DFT results

Q: What does r²SCAN give for an O atom (bonded to 1 Ga and 3 Zn; 2.91 Å from the defect) at an O vacancy with one H 2.6 Å away (charge -1; as H on metal; the missing O was bonded to 1 Ga and 2 Zn; the metals nearest to the vacant site are Zn at 1.4 Å, Zn at 1.5 Å, Zn at 1.8 Å, Ga at 2.5 Å and Zn at 2.9 Å) in amorphous oxide of Ga and Zn in the atomic ratio 1:5 (remark: not checked against measurements; a learned potential made the glass; it may ionize in a larger cell; metals trap two of the electrons, and in HSE06 such forms are almost never as stable as charge +1; without the cell's charged background, about 0.2 eV higher per unit of positive charge; with the core hole its sign may differ)?
A: The initial-state contribution to the O 1s binding energy shift from the average over O atoms in the defect-free film is 0.59 eV and the change in the atom's initial-state O 1s binding energy on introducing the defect is 0.02 eV.

Q: What does r²SCAN give for an O atom (bonded to 1 In and 2 Ga; 3.00 Å from the defect) at interstitial H (charge -1; as a hydroxyl; nearest metals Ga at 2.5 Å, In at 2.7 Å, Ga at 2.8 Å, Ga at 3.0 Å and In at 3.1 Å) in amorphous oxide of In and Ga in the atomic ratio 1:2 (remark: not checked against measurements; a learned potential made the glass; metals trap two of the electrons, and in HSE06 such forms are almost never as stable as charge +1; without the cell's charged background, about 0.2 eV higher per unit of positive charge; with the core hole its sign may differ)?
A: The initial-state contribution to the O 1s binding energy shift from the average over O atoms in the defect-free film is 0.16 eV and the change in the atom's initial-state O 1s binding energy on introducing the defect is -0.06 eV.

Q: What does r²SCAN give for an O atom (bonded to 4 Zn; 3.11 Å from the defect) at an O vacancy with one H 2.6 Å away (charge +1; as H on metal; the missing O was bonded to 1 In and 3 Zn; the metals nearest to the vacant site are Zn at 2.4 Å, Zn at 2.6 Å, Zn at 2.7 Å, In at 2.9 Å and Zn at 3.1 Å) in amorphous oxide of In and Zn in the atomic ratio 1:5 (remark: not checked against measurements; a learned potential made the glass; includes a lasting rearrangement of the glass; without the cell's charged background, about 0.2 eV higher per unit of positive charge; with the core hole its sign may differ)?
A: The initial-state contribution to the O 1s binding energy shift from the average over O atoms in the defect-free film is 0.65 eV and the change in the atom's initial-state O 1s binding energy on introducing the defect is 0.30 eV.

Q: What does r²SCAN give for an O atom (bonded to 4 In; 3.73 Å from the defect) at an O vacancy (charge +2; the missing O was bonded to 3 In; nearest metals In at 2.3 Å, In at 2.3 Å, In at 2.6 Å, In at 3.0 Å and In at 3.5 Å) in amorphous-phase In₂O₃ (remark: not checked against measurements; a learned potential made the glass; includes a lasting rearrangement of the glass; without the cell's charged background, about 0.2 eV higher per unit of positive charge; with the core hole its sign may differ)?
A: The initial-state contribution to the O 1s binding energy shift from the average over O atoms in the defect-free film is 0.34 eV and the change in the atom's initial-state O 1s binding energy on introducing the defect is -0.20 eV.

Q: What does r²SCAN give for an O atom (bonded to 2 In and 1 Ga; 2.52 Å from the defect) at interstitial H (charge +1; as a hydroxyl; nearest metals Ga at 2.4 Å, In at 2.6 Å, Ga at 2.7 Å, Ga at 2.9 Å and Ga at 3.0 Å) in amorphous oxide of In and Ga in the atomic ratio 1:5 (remark: not checked against measurements; a learned potential made the glass; without the cell's charged background, about 0.2 eV higher per unit of positive charge; with the core hole its sign may differ)?
A: The initial-state contribution to the O 1s binding energy shift from the average over O atoms in the defect-free film is -0.44 eV and the change in the atom's initial-state O 1s binding energy on introducing the defect is 0.00 eV.

Task: estimate the r²SCAN result for an O atom (bonded to 3 In and 1 Zn; 3.96 Å from the defect) at interstitial H (charge +1; as a hydroxyl; nearest metals Zn at 2.4 Å, In at 2.5 Å, Zn at 2.7 Å, In at 2.7 Å and Ga at 3.0 Å) in amorphous In-Ga-Zn oxide (In:Ga:Zn = 2:1:3) (remark: not checked against measurements; a learned potential made the glass; includes a lasting rearrangement of the glass; without the cell's charged background, about 0.2 eV higher per unit of positive charge; with the core hole its sign may differ).
Answer: initial-state contribution to the O 1s binding energy shift from the average over O atoms in the defect-free film -0.45 eV and change in the atom's initial-state O 1s binding energy on introducing the defect 0.28 eV

Q: What does r²SCAN give for an O atom (bonded to 3 In; 3.34 Å from the defect) at an O vacancy with one H 3.3 Å away (charge -1; as H on metal; the missing O was bonded to 3 In and 1 Zn; the metals nearest to the vacant site are In at 1.8 Å, In at 1.9 Å, In at 2.0 Å, In at 3.4 Å and In at 3.5 Å) in amorphous oxide of In and Zn in the atomic ratio 2:1 (remark: not checked against measurements; a learned potential made the glass; metals trap two of the electrons, and in HSE06 such forms are almost never as stable as charge +1; without the cell's charged background, about 0.2 eV higher per unit of positive charge; with the core hole its sign may differ)?
A: The initial-state contribution to the O 1s binding energy shift from the average over O atoms in the defect-free film is -0.72 eV and the change in the atom's initial-state O 1s binding energy on introducing the defect is -0.20 eV.

Task: estimate the r²SCAN result for an O atom (bonded to 4 Zn; 3.09 Å from the defect) at interstitial H (charge +1; as a hydroxyl; nearest metals Zn at 2.4 Å, Ga at 2.6 Å, Zn at 2.6 Å, Zn at 2.7 Å and In at 2.8 Å) in amorphous In-Ga-Zn oxide (In:Ga:Zn = 5:1:6) (remark: not checked against measurements; a learned potential made the glass; without the cell's charged background, about 0.2 eV higher per unit of positive charge; with the core hole its sign may differ).
Answer: initial-state contribution to the O 1s binding energy shift from the average over O atoms in the defect-free film 0.16 eV and change in the atom's initial-state O 1s binding energy on introducing the defect 0.07 eV

Q: What does r²SCAN give for an O atom (bonded to 3 Zn; 2.81 Å from the defect) at an O vacancy with two H 4.1 and 4.2 Å away (charge 0; as two H on metals; the missing O was bonded to 4 In; the metals nearest to the vacant site are In at 2.3 Å, In at 2.6 Å, In at 2.6 Å, In at 2.8 Å and Zn at 3.0 Å) in amorphous oxide of In and Zn in the atomic ratio 1:2 (remark: not checked against measurements; a learned potential made the glass; with the core hole its sign may differ)?
A: The initial-state contribution to the O 1s binding energy shift from the average over O atoms in the defect-free film is -0.79 eV and the change in the atom's initial-state O 1s binding energy on introducing the defect is -0.20 eV.

Task: estimate the r²SCAN result for an O atom (bonded to 3 In and 1 Zn; 3.44 Å from the defect) at an O vacancy holding two H (charge +2; as one H on metal and a hydroxyl; the missing O was bonded to 3 In; nearest metals In at 2.1 Å, In at 2.1 Å, In at 2.2 Å, In at 3.0 Å and In at 3.5 Å) in amorphous indium gallium zinc oxide with an atomic ratio of In:Ga:Zn = 4:1:1 (remark: not checked against measurements; a learned potential made the glass; the structure isn't a minimum in HSE06; without the cell's charged background, about 0.2 eV higher per unit of positive charge; with the core hole its sign may differ).
Answer: initial-state contribution to the O 1s binding energy shift from the average over O atoms in the defect-free film 0.34 eV and change in the atom's initial-state O 1s binding energy on introducing the defect 0.18 eV

Task: estimate the r²SCAN result for an O atom (bonded to 3 Ga; 3.00 Å from the defect) at an O vacancy (charge 0; the missing O was bonded to 3 Ga; nearest metals Ga at 1.5 Å, Ga at 1.6 Å, Ga at 2.1 Å, Ga at 3.6 Å and Ga at 3.7 Å) in amorphous Ga-Zn oxide (Ga:Zn = 5:1) (remark: not checked against measurements; a learned potential made the glass; with the core hole its sign may differ).
Answer: initial-state contribution to the O 1s binding energy shift from the average over O atoms in the defect-free film -0.14 eV and change in the atom's initial-state O 1s binding energy on introducing the defect -0.09 eV

Q: What does r²SCAN give for an O atom (bonded to 3 Ga; 3.48 Å from the defect) at an O vacancy (charge +2; the missing O was bonded to 1 In, 1 Ga and 1 Zn; nearest metals Ga at 1.9 Å, Zn at 2.1 Å, In at 3.0 Å, In at 3.1 Å and In at 3.4 Å) in amorphous In-Ga-Zn oxide (In:Ga:Zn = 1:2:1) (remark: not checked against measurements; a learned potential made the glass; the structure isn't a minimum in HSE06; includes a lasting rearrangement of the glass; without the cell's charged background, about 0.2 eV higher per unit of positive charge; with the core hole its sign may differ)?
A: The initial-state contribution to the O 1s binding energy shift from the average over O atoms in the defect-free film is 0.20 eV and the change in the atom's initial-state O 1s binding energy on introducing the defect is 0.00 eV.

Task: estimate the r²SCAN result for an O atom (bonded to 3 Ga; 3.87 Å from the defect) at interstitial H (charge -1; as H on metal; nearest metals In at 1.8 Å, In at 2.1 Å, Ga at 2.7 Å, In at 3.2 Å and Ga at 3.4 Å) in amorphous oxide of In and Ga in the atomic ratio 1:1 (remark: not checked against measurements; a learned potential made the glass; usually not the lowest form at this charge; includes a lasting rearrangement of the glass; without the cell's charged background, about 0.2 eV higher per unit of positive charge; with the core hole its sign may differ).
Answer: initial-state contribution to the O 1s binding energy shift from the average over O atoms in the defect-free film -0.47 eV and change in the atom's initial-state O 1s binding energy on introducing the defect 0.02 eV

Q: What does r²SCAN give for an O atom (bonded to 1 Ga and 3 Zn; 3.50 Å from the defect) at an O vacancy (charge +2; the missing O was bonded to 2 Ga and 1 Zn; nearest metals Ga at 2.0 Å, Ga at 2.1 Å, Zn at 2.5 Å, Ga at 3.3 Å and Ga at 3.4 Å) in amorphous oxide of Ga and Zn in the atomic ratio 1:1 (remark: not checked against measurements; a learned potential made the glass; without the cell's charged background, about 0.2 eV higher per unit of positive charge; with the core hole its sign may differ)?
A: The initial-state contribution to the O 1s binding energy shift from the average over O atoms in the defect-free film is 0.94 eV and the change in the atom's initial-state O 1s binding energy on introducing the defect is 0.36 eV.

Task: estimate the r²SCAN result for an O atom (bonded to 3 Ga; 3.70 Å from the defect) at interstitial H (charge -1; as H on metal; nearest metals Ga at 1.6 Å, Ga at 1.8 Å, Ga at 2.8 Å, Ga at 2.8 Å and Ga at 3.0 Å) in amorphous Ga2O3 (remark: not checked against measurements; a learned potential made the glass; usually not the lowest form at this charge; includes a lasting rearrangement of the glass; without the cell's charged background, about 0.2 eV higher per unit of positive charge; with the core hole its sign may differ).
Answer: initial-state contribution to the O 1s binding energy shift from the average over O atoms in the defect-free film -0.33 eV and change in the atom's initial-state O 1s binding energy on introducing the defect -0.01 eV

Task: estimate the r²SCAN result for an O atom (bonded to 2 Ga and 1 Zn; 2.97 Å from the defect) at interstitial H (charge -1; as a hydroxyl; nearest metals Ga at 2.4 Å, Ga at 2.7 Å, Ga at 2.7 Å, Zn at 2.7 Å and Zn at 2.7 Å) in amorphous indium gallium zinc oxide with an atomic ratio of In:Ga:Zn = 1:3:2 (remark: not checked against measurements; a learned potential made the glass; metals trap two of the electrons, and in HSE06 such forms are almost never as stable as charge +1; includes a lasting rearrangement of the glass; without the cell's charged background, about 0.2 eV higher per unit of positive charge; with the core hole its sign may differ).
Answer: initial-state contribution to the O 1s binding energy shift from the average over O atoms in the defect-free film -0.13 eV and change in the atom's initial-state O 1s binding energy on introducing the defect -0.29 eV

Task: estimate the r²SCAN result for an O atom (bonded to 2 Ga and 1 Zn; 3.12 Å from the defect) at interstitial H (charge -1; as a hydroxyl; nearest metals Zn at 2.3 Å, Ga at 2.3 Å, In at 2.5 Å, Ga at 2.8 Å and Ga at 3.0 Å) in amorphous indium gallium zinc oxide with an atomic ratio of In:Ga:Zn = 1:4:1 (remark: not checked against measurements; a learned potential made the glass; metals trap two of the electrons, and in HSE06 such forms are almost never as stable as charge +1; without the cell's charged background, about 0.2 eV higher per unit of positive charge; with the core hole its sign may differ).
Answer: initial-state contribution to the O 1s binding energy shift from the average over O atoms in the defect-free film -0.21 eV and change in the atom's initial-state O 1s binding energy on introducing the defect -0.06 eV

Task: estimate the r²SCAN result for an O atom (bonded to 1 Ga and 3 Zn; 3.99 Å from the defect) (the higher in shift of 2 such) at an O vacancy (charge +2; the missing O was bonded to 2 Ga and 1 Zn; nearest metals Zn at 2.8 Å, Ga at 2.9 Å, Ga at 3.0 Å, Zn at 3.0 Å and Ga at 3.3 Å) in amorphous Ga-Zn oxide (Ga:Zn = 1:2) (remark: not checked against measurements; a learned potential made the glass; includes a lasting rearrangement of the glass; without the cell's charged background, about 0.2 eV higher per unit of positive charge; with the core hole its sign may differ).
Answer: initial-state contribution to the O 1s binding energy shift from the average over O atoms in the defect-free film 0.63 eV and change in the atom's initial-state O 1s binding energy on introducing the defect 0.27 eV

Task: estimate the r²SCAN result for an O atom (bonded to 3 In and 1 Ga; 2.65 Å from the defect) at an O vacancy holding two H (charge +2; as one H on metal and a hydroxyl; the missing O was bonded to 3 In and 1 Ga; nearest metals Ga at 1.8 Å, In at 2.2 Å, In at 2.5 Å, In at 2.8 Å and In at 3.6 Å) in amorphous indium gallium zinc oxide with an atomic ratio of In:Ga:Zn = 10:1:1 (remark: not checked against measurements; a learned potential made the glass; includes a lasting rearrangement of the glass; without the cell's charged background, about 0.2 eV higher per unit of positive charge; with the core hole its sign may differ).
Answer: initial-state contribution to the O 1s binding energy shift from the average over O atoms in the defect-free film 0.50 eV and change in the atom's initial-state O 1s binding energy on introducing the defect 0.32 eV

Q: What does r²SCAN give for an O atom (bonded to 3 In; 3.26 Å from the defect) at interstitial H (charge -1; as H on metal; nearest metals In at 1.8 Å, In at 1.9 Å, Zn at 2.7 Å, Zn at 3.4 Å and In at 3.4 Å) in amorphous indium gallium zinc oxide with an atomic ratio of In:Ga:Zn = 5:1:3 (remark: not checked against measurements; a learned potential made the glass; usually not the lowest form at this charge; includes a lasting rearrangement of the glass; without the cell's charged background, about 0.2 eV higher per unit of positive charge; with the core hole its sign may differ)?
A: The initial-state contribution to the O 1s binding energy shift from the average over O atoms in the defect-free film is -0.35 eV and the change in the atom's initial-state O 1s binding energy on introducing the defect is 0.00 eV.

Q: What does r²SCAN give for an O atom (bonded to 2 In, 1 Ga and 1 Zn; 2.88 Å from the defect) at interstitial H (charge +1; as a hydroxyl; nearest metals In at 2.5 Å, In at 2.5 Å, In at 2.7 Å, Zn at 3.0 Å and In at 3.3 Å) in amorphous indium gallium zinc oxide with an atomic ratio of In:Ga:Zn = 2:1:2 (remark: not checked against measurements; a learned potential made the glass; without the cell's charged background, about 0.2 eV higher per unit of positive charge; with the core hole its sign may differ)?
A: The initial-state contribution to the O 1s binding energy shift from the average over O atoms in the defect-free film is 0.40 eV and the change in the atom's initial-state O 1s binding energy on introducing the defect is -0.02 eV.

Task: estimate the r²SCAN result for an O atom (bonded to 3 In; 2.75 Å from the defect) at an O vacancy (charge 0; the missing O was bonded to 3 In; nearest metals In at 1.6 Å, In at 2.2 Å, In at 2.6 Å, In at 2.8 Å and Ga at 3.0 Å) in amorphous oxide of In and Ga in the atomic ratio 3:1 (remark: not checked against measurements; a learned potential made the glass; with the core hole its sign may differ).
Answer: initial-state contribution to the O 1s binding energy shift from the average over O atoms in the defect-free film -0.02 eV and change in the atom's initial-state O 1s binding energy on introducing the defect 0.27 eV

Task: estimate the r²SCAN result for an O atom (bonded to 2 In and 2 Zn; 3.21 Å from the defect) at an O vacancy holding one H (charge -1; as H on metal; the missing O was bonded to 2 In and 1 Zn; nearest metals In at 1.5 Å, In at 1.8 Å, Zn at 2.1 Å, Ga at 3.3 Å and Zn at 3.5 Å) in InGaZnO₄ in a low-density amorphous state at 5.24 g/cm³ (remark: not checked against measurements; a learned potential made the glass; it may ionize in a larger cell; metals trap two of the electrons, and in HSE06 such forms are almost never as stable as charge +1; without the cell's charged background, about 0.2 eV higher per unit of positive charge; with the core hole its sign may differ).
Answer: initial-state contribution to the O 1s binding energy shift from the average over O atoms in the defect-free film -0.22 eV and change in the atom's initial-state O 1s binding energy on introducing the defect -0.12 eV

Q: What does r²SCAN give for an O atom (bonded to 1 In and 3 Zn; 3.47 Å from the defect) at an O vacancy (charge +2; the missing O was bonded to 4 Zn; nearest metals Zn at 1.5 Å, Zn at 1.9 Å, Zn at 2.8 Å, Zn at 2.9 Å and Zn at 3.0 Å) in amorphous oxide of In and Zn in the atomic ratio 1:3 (remark: not checked against measurements; a learned potential made the glass; includes a lasting rearrangement of the glass; without the cell's charged background, about 0.2 eV higher per unit of positive charge; with the core hole its sign may differ)?
A: The initial-state contribution to the O 1s binding energy shift from the average over O atoms in the defect-free film is 0.00 eV and the change in the atom's initial-state O 1s binding energy on introducing the defect is -0.23 eV.

Task: estimate the r²SCAN result for an O atom (neighbours Ga at 1.83 Å (which has 4 O), Ga at 1.84 Å (4 O), Zn at 1.99 Å (4 O)) in amorphous In-Ga-Zn oxide (In:Ga:Zn = 1:3:6) (defect-free, quenched sample 7) (remark: not checked against measurements; a learned potential made the glass).
Answer: initial-state contribution to the O 1s binding energy shift from the average over O atoms in the defect-free film -0.09 eV

Task: estimate the r²SCAN result for an O atom (bonded to 2 Ga and 1 Zn; 3.38 Å from the defect) at interstitial H (charge -1; as a hydroxyl; nearest metals Zn at 2.3 Å, Ga at 2.4 Å, Zn at 2.9 Å, Ga at 2.9 Å and Ga at 3.1 Å) in amorphous oxide of Ga and Zn in the atomic ratio 2:1 (remark: not checked against measurements; a learned potential made the glass; metals trap two of the electrons; includes a lasting rearrangement of the glass; without the cell's charged background, about 0.2 eV higher per unit of positive charge; with the core hole its sign may differ).
Answer: initial-state contribution to the O 1s binding energy shift from the average over O atoms in the defect-free film -0.81 eV and change in the atom's initial-state O 1s binding energy on introducing the defect -0.83 eV

Task: estimate the r²SCAN result for an O atom (bonded to 1 In and 2 Ga; to 2 In and 2 Ga without the defect; 2.53 Å from the defect) at interstitial H (charge -1; as H on metal; nearest metals In at 1.7 Å, In at 2.7 Å, In at 2.9 Å, In at 3.3 Å and In at 3.4 Å) in amorphous oxide of In and Ga in the atomic ratio 2:1 (remark: not checked against measurements; a learned potential made the glass; usually not the lowest form at this charge; includes a lasting rearrangement of the glass; without the cell's charged background, about 0.2 eV higher per unit of positive charge; with the core hole its sign may differ).
Answer: initial-state contribution to the O 1s binding energy shift from the average over O atoms in the defect-free film 0.51 eV and change in the atom's initial-state O 1s binding energy on introducing the defect -0.35 eV

Q: What does r²SCAN give for an O atom (bonded to 1 In and 2 Ga; 3.94 Å from the defect) at an O vacancy with two H 2.1 and 4.1 Å away (charge +2; as one H on metal and a hydroxyl; the missing O was bonded to 1 In and 2 Ga; the metals nearest to the vacant site are Ga at 2.4 Å, In at 2.5 Å, Ga at 2.6 Å, In at 3.2 Å and In at 3.3 Å) in amorphous indium gallium zinc oxide with an atomic ratio of In:Ga:Zn = 3:2:1 (remark: not checked against measurements; a learned potential made the glass; without the cell's charged background, about 0.2 eV higher per unit of positive charge; with the core hole its sign may differ)?
A: The initial-state contribution to the O 1s binding energy shift from the average over O atoms in the defect-free film is 0.23 eV and the change in the atom's initial-state O 1s binding energy on introducing the defect is 0.14 eV.

Task: estimate the r²SCAN result for an O atom (bonded to 1 In, 1 Ga and 1 Zn; 3.42 Å from the defect) at an O vacancy holding one H (charge +1; as H on metal; the missing O was bonded to 1 Ga and 2 Zn; nearest metals Ga at 1.9 Å, Zn at 1.9 Å, Zn at 2.5 Å, Ga at 3.3 Å and Zn at 3.4 Å) in amorphous indium gallium zinc oxide with an atomic ratio of In:Ga:Zn = 1:1:2 (remark: not checked against measurements; a learned potential made the glass; without the cell's charged background, about 0.2 eV higher per unit of positive charge; with the core hole its sign may differ).
Answer: initial-state contribution to the O 1s binding energy shift from the average over O atoms in the defect-free film 0.36 eV and change in the atom's initial-state O 1s binding energy on introducing the defect 0.14 eV

Q: What does r²SCAN give for an O atom (bonded to 2 In and 1 Ga; 2.05 Å from the defect) at interstitial H (charge -1; as a hydroxyl; nearest metals Zn at 2.4 Å, Zn at 2.4 Å, Ga at 2.8 Å, In at 2.9 Å and Ga at 3.0 Å) in amorphous indium gallium zinc oxide with an atomic ratio of In:Ga:Zn = 2:1:1 (remark: not checked against measurements; a learned potential made the glass; it may ionize in a larger cell; metals trap two of the electrons, and in HSE06 such forms are almost never as stable as charge +1; without the cell's charged background, about 0.2 eV higher per unit of positive charge; with the core hole its sign may differ)?
A: The initial-state contribution to the O 1s binding energy shift from the average over O atoms in the defect-free film is 0.10 eV and the change in the atom's initial-state O 1s binding energy on introducing the defect is 0.01 eV.

Task: estimate the r²SCAN result for an O atom (bonded to 4 In; 3.94 Å from the defect) at interstitial H (charge -1; as H on metal; nearest metals Zn at 1.6 Å, In at 1.9 Å, In at 2.3 Å, Zn at 3.0 Å and Zn at 3.5 Å) in amorphous indium gallium zinc oxide with an atomic ratio of In:Ga:Zn = 3:1:1 (remark: not checked against measurements; a learned potential made the glass; usually not the lowest form at this charge; without the cell's charged background, about 0.2 eV higher per unit of positive charge; with the core hole its sign may differ).
Answer: initial-state contribution to the O 1s binding energy shift from the average over O atoms in the defect-free film -0.25 eV and change in the atom's initial-state O 1s binding energy on introducing the defect -0.09 eV

Q: What does r²SCAN give for an O atom (bonded to 1 In and 3 Zn; 3.17 Å from the defect) at an O vacancy (charge 0; the missing O was bonded to 1 In and 3 Zn; nearest metals In at 1.9 Å, Zn at 2.0 Å, Zn at 2.3 Å, Zn at 2.4 Å and In at 2.9 Å) in amorphous oxide of In and Zn in the atomic ratio 1:1 (remark: not checked against measurements; a learned potential made the glass; it may ionize in a larger cell; with the core hole its sign may differ)?
A: The initial-state contribution to the O 1s binding energy shift from the average over O atoms in the defect-free film is -0.19 eV and the change in the atom's initial-state O 1s binding energy on introducing the defect is 0.10 eV.